Simulation summary

Cs₂TlSrBr₅ in Cmc2₁ by DFT (r2SCAN) → density 4.16 g/cm³, energy above competing phases 27 meV/atom, cohesive energy 3.24 eV/atom
Ca₄Ta₂O₉ in C2, no spin by DFT (r2SCAN) → density 5.76 g/cm³, cohesive energy 6.61 eV/atom
Cu2MnSnTe4 in I-42m by DFT (r2SCAN) → volume 29.4 Å³/atom
MnCuGe in R3m, transition: Curie by PBE force theorem → Curie-Weiss temperature by the force theorem 357 K
CaC2-II in C2/c by DFT (r2SCAN) → density 2.21 g/cm³, energy above competing phases 90 meV/atom, cohesive energy 5.91 eV/atom [lab value: density = 2.17 g/cm³ (II, X-ray density)]
LiAlF4 in Cmcm by DFT (r2SCAN) → calculated least direct gap 8.22 eV
MnRuF₆ in R-3 by DFT (r2SCAN) → volume 13.0 Å³/atom
TmScS₂ in P-3m1 by DFT (PBE) (remark: 4f moments left out) → magnetic moment 0.00 μB/atom
Ba(BF4)2 in C2/m by hybrid DFT (HSE06) → calculated least direct gap 10.64 eV
KCuAu₄S₃ in Ibam by r2SCAN+rVV10 → volume 22.0 Å³/atom
Li4NCl in R-3m by DFT (r2SCAN) → volume 12.5 Å³/atom
Zr₅CuSn₃ in P6₃/mcm by DFT (r2SCAN) → density 7.65 g/cm³, energy above competing phases -26 meV/atom, cohesive energy 5.28 eV/atom, states at Fermi level 0.75 per eV per atom
KNaO in P-62m by DFT (r2SCAN) → density 2.71 g/cm³, energy above competing phases 64 meV/atom, cohesive energy 2.79 eV/atom
Al₂B₂C in P6₃/mmc by DFT (r2SCAN) → formation energy -0.01 eV/atom
Rh₆Al₅Si₂ in R-3m by DFT (r2SCAN) → formation energy -0.98 eV/atom
Co₃Fe₂GeO₈ in R3m by r2SCAN+U → formation energy -1.58 eV/atom
Cl2·H2O in P21 by PBE+D3 → magnetic moment 0.00 μB/atom
EuIr₃P in I4/mmm by DFT (r2SCAN) → shear modulus 85 GPa, Young's modulus 223 GPa
GdBiI₅Br in P1 by r2SCAN+rVV10 → formation energy -1.12 eV/atom
Cs₂AuAs in Cmcm by r2SCAN+rVV10 → volume 35.4 Å³/atom
TaMoO₄ in I4₁md, element: Mo by PBEsol+U+V → mean U by linear response 4.75 eV, mean V to the ligands by linear response 1.14 eV, d share of the valence-band top by PBEsol+U+V 50 %
Ca₅Ge₃ in I4/mcm by DFT (PBE) → formation energy -0.63 eV/atom
NaF₂ in P2₁/m by r2SCAN+rVV10 → shear modulus 14 GPa, Young's modulus 36 GPa
V₃F₁₀ in C2/m by r2SCAN+U → formation energy -3.11 eV/atom